Computed values

Q: What does rSCAN give for W2Nb [I4/mmm, no. 139]?
A: The density of states within about 0.2 eV of the Fermi level is 0.373 states/eV per atom and the mean Fermi velocity is 8.485 10⁵ m/s.

Q: What does r2SCAN meta-GGA give for IrCu2Al3 [Cmmm, no. 65] (biaxially strained by +3.6% in the (001) plane, cell otherwise fixed)?
A: The density of states within about 0.2 eV of the Fermi level is 0.277 states/eV per atom, the energy relative to the unstrained cell is 34.98 meV/atom and the mean in-plane stress, positive in tension is 10.85 GPa.

Task: estimate the vdW-DF-cx result for ordered Cd0.5Zn0.5Bi2 [F222, no. 22] (remark: doubtful).
Answer: density of states within about 0.2 eV of the Fermi level 0.141 states/eV per atom

Q: What does GGA-PBEsol give for B2 CoFe [Pm-3m, no. 221]?
A: The density of states within about 0.2 eV of the Fermi level is 0.764 states/eV per atom, the spin polarisation near the Fermi level is -58.15 %, the shear modulus (Hill average) is 100.1 GPa, the Young's modulus (Hill average) is 260.3 GPa, the largest spin moment on one atom is 2.713 μB and the Poisson's ratio (Hill average) is 0.301.
When it is measured, the ordered moment is 2.9 μB (for Fe, ordered alloy, neutron diffraction and magnetometer).

Q: What does RPBE give for NbWS2Se2 [P-6m2, no. 187]?
A: The density of states within about 0.2 eV of the Fermi level is 0.493 states/eV per atom.

Q: What does GGA-PBE give for ZrN [P63/mmc] (-1.5% biaxial strain in the (0001) plane)?
A: The density of states within about 0.2 eV of the Fermi level is 0.278 states/eV per atom.

Task: estimate the DFT-LDA result for TaZr2P3 [I4/mmm].
Answer: density of states within about 0.2 eV of the Fermi level 0.524 states/eV per atom

Task: estimate the MS2 result for W2MoGe3Si3 [I4mm, no. 107].
Answer: density of states within about 0.2 eV of the Fermi level 0.148 states/eV per atom